{"formula": "Hg2ZrF6", "sg": "R3", "xc": "r2SCAN", "theoretical density [g/cc]": 6.31, "E_hull (compound itself excluded from the hull) [meV atom⁻¹]": 113, "cohesive energy E_c [eV atom⁻¹]": 4.06}
{"formula": "Cs2Pt2Bi2I", "sg": "I4/mmm", "xc": "r²SCAN+rVV10", "theoretical density [g/cc]": 7.94, "E_hull (compound itself excluded from the hull) [meV atom⁻¹]": 77, "cohesive energy E_c [eV atom⁻¹]": 3.61, "density of states at the Fermi level [per eV per atom]": 0.31}